compound, functional, shortest bond from adsorbate O to surface Ir [Å], shortest bond from adsorbate Si to surface Ir [Å], longest O-Si bond length within the adsorbate [Å]
OSiO adsorbed on Ir(211), rev-vdW-DF2, 2.17, 2.39, 1.67